formula, symmetry, case, functional, result
Ca3 Pd4 Zr1, "P4/mmm, #123", -, r2SCAN, formation energy -0.68 eV per atom
(100) Cd1 Hg2 S3 surface, "Imm2, #44", 8.3 Å film, WC, electron affinity 4.50 eV
(110) Ca1 H4 Pt1 surface, "Immm, #71", 12.0 Å film, PBEsol, calculated band gap 1.41 eV
D019 WIr3, P63/mmc, "Mg substituting for Ir, 1 in 18", HSE06, ΔE_sub 0.88 eV
(110) Mg4 Rh5 Zn1 surface, "P4/mmm, #123", 4.3 Å film, HSE06, calculated band gap 0.00 eV
(100) F3 In1 Tl1 surface, "I4/mmm, #139", 6.5 Å film, vdW-DF2, electron affinity 3.72 eV
(100) In1 Pd2 Y2 surface, "P4/mbm, #127", 11.5 Å film, PBEsol, work function φ 3.28 eV
(010) Si1 Ti1 surface, "Cmmm, #65", 8.3 Å film, LDA, density of electronic states g(E) within roughly 0.2 eV on either side of the Fermi level 0.882 states/eV per atom